DFT results

near-interfacial V_O in a stack of nitrided SiO2 on the polar basal planes of 4H-SiC, in a-SiO2 at a distance of 1.5 Å from interface 2, where the 4H-SiC (000-1) C face meets nitrided SiO2, at a position bonded to 2 Si
functional: hybrid DFT (HSE06)
remark: one site in one model; a metastable level; this method missed its lab check
(+1/0) charge transition level above the VBM of amorphous SiO2: 2.75 eV
trap depth below the conduction band of amorphous SiO2, +1/0 transition: 4.72 eV

model 2 of the SiO2/Si(110) interface, Si dangling bond (backed by three Si, a centre of the Pb family) near the interface, at a depth of 1.2 Å in the Si from interface 1
functional: hybrid DFT (HSE06)
remark: one site in one model; this method failed its lab check
(0/-1) charge transition level above the VBM of amorphous SiO2: 4.62 eV
trap depth below the conduction band of amorphous SiO2, 0/-1 transition: 2.85 eV

N vacancy near the interface of SiO2 on polar GaN surfaces, 5.9 Å deep in GaN from interface 2, the N-polar (000-1) face of GaN in contact with SiO2, 4-fold Ga coordinated
functional: hybrid DFT (HSE06)
remark: one site in one model; this method missed its lab check
(0/-1) charge transition level above the VBM of amorphous SiO2: 4.18 eV
trap depth below the conduction band of amorphous SiO2, 0/-1 transition: 3.29 eV

oxygen interstitial close to the SiO2/Si3N4 interface, 2.9 Å from interface 1 in a-Si3N4, bonded to 2 Si for q = +1 and to 2 Si for q = -2
functional: hybrid DFT (HSE06)
remark: one site in one model; a metastable level; includes a wider rearrangement of the stack; not converged with the cell's size; this method missed its lab check
(-1/-2) charge transition level above the VBM of amorphous SiO2: 5.26 eV
trap depth below the conduction band of amorphous SiO2, -1/-2 transition: 2.22 eV

oxygen interstitial close to the amorphous HfO2/amorphous SiO2 interface, 1.8 Å into the amorphous HfO2 from interface 2, bonded to 4 Hf at charge +2, bonded to 2 Hf + 1 Si at charge -2
functional: hybrid DFT (HSE06)
remark: one site in one model; a metastable level; includes a wider rearrangement of the stack; the defect moves or rebonds away from this site; not converged with the cell's size; this method missed its lab check
(+1/0) charge transition level above the VBM of amorphous SiO2: 1.45 eV
trap depth below the conduction band of amorphous SiO2, +1/0 transition: 6.02 eV
(0/-1) charge transition level above the VBM of amorphous HfO2: 2.10 eV
trap depth below the conduction band of amorphous HfO2, 0/-1 transition: 3.45 eV
(0/-1) charge transition level above the VBM of amorphous SiO2: 2.59 eV
trap depth below the conduction band of amorphous SiO2, 0/-1 transition: 4.88 eV

V_O near the a-SiO2/a-InGaZnO4 interface, model 2, site with 1 In, 1 Si and 1 Zn neighbors in amorphous InGaZnO4, 0.5 Å away from interface 1
functional: hybrid DFT (HSE06)
remark: one site in one model; one charge is only metastable; the glass itself may hold the carrier; includes a wider rearrangement of the stack; not converged with the cell's size; a lower structure may be missing; this method missed its lab check
(+2/0) charge transition level above the VBM of amorphous SiO2: 4.26 eV
trap depth below the conduction band of amorphous SiO2, +2/0 transition: 3.21 eV

Ge vacancy near the interface of SiO2 on relaxed Si0.75Ge0.25(001), in the Si0.75Ge0.25, 7.9 Å away from interface 1, site bonded to 1 germanium and 3 silicon atoms
functional: hybrid DFT (HSE06)
remark: one site in one model; this method missed its lab check
(0/-1) charge transition level above the VBM of amorphous SiO2: 4.55 eV
trap depth below the conduction band of amorphous SiO2, 0/-1 transition: 2.92 eV